## Zr2Mo2Se3Te5 (P3m1), on the lattice of W2Mo2Se3Te5
rev-vdW-DF2 results
D(E) averaged from about 0.4 eV below to about 0.4 eV above EF: 0.501 states/eV per atom